DFT results

According to hybrid DFT (HSE06), Zn2Cd2Te3Se (space group Fmm2, No. 42) (remark: doubtful: it includes the strain energy of another functional's geometry) has a ΔH_mix relative to CdZnTe2 (P-4m2) and CdZnSe2 (P-4m2) of 9.499 meV per atom.